Q: What does r2SCAN meta-GGA give for MnNi3Al4 (space group Pmmm)?
A: The plasma frequency is 3.30 eV, the rms Fermi velocity is 3.58 ×10⁵ m/s, the resistivity times mean free path is 17.1 ×10⁻¹⁶ Ω m², the lowest plasma frequency is 2.15 eV, the highest plasma frequency is 4.32 eV and the resistivity times mean free path along best axis is 10.6 ×10⁻¹⁶ Ω m².

Task: estimate the r2SCAN+U result for La3Fe4CmO12 (space group Pm).
Answer: mean Bader basin volume (La) 17.4 Å³, mean Bader basin volume (Fe) 7.3 Å³, mean Bader basin volume (Cm) 16.6 Å³ and mean Bader basin volume (O) 12.1 Å³